[CCSD(T)//ωB97X-D3(BJ)] the gas-phase dissociative ionization e⁻ + BMeCl2 → BCl2 + CH3⁺ + 2 e⁻ (remark: not checked against measurements): 0 K thermochemical limit for the reaction = 14.30 eV
[RPBE] Au (gold), vacancy-mediated W diffusion on the Au sublattice, path: the lowest for long-range travel (remark: the same calculation in PBEsol missed its lab check): lowest principal value of the migration dipole tensor, P_saddle − ⟨P_ground⟩ with the ground state averaged over its orientations (positive when it dilates the lattice) = 1.3 eV, intermediate principal value of the saddle-point elastic dipole tensor relative to the orientation-averaged ground state (positive = expansive) = 2.5 eV, ΔP_max, largest principal elastic dipole of the transition state after subtracting the orientation-averaged ground-state dipole (positive for dilatation of the crystal) = 8.4 eV
[CCSD(T)//ωB97X-D3(BJ)] gas-phase dissociative attachment (e + COCl₂ → Cl + ClCO⁻, anion made up of weakly associated fragments) (remark: not checked against measurements): 0 K thermochemical limit for the reaction = -0.24 eV
[HSE06 (relaxed in HSE06)] F_O in a-InGaZnO₄ (cooling rate 3 K/ps), at an O site originally bonded to Zn at 1.98 Å, In at 2.15 Å, In at 2.17 Å, In at 2.19 Å (remark: a learned potential made the glass; not checked against measurements; one site in one model): trap depth Ec − Et (+/−) = -1.20 eV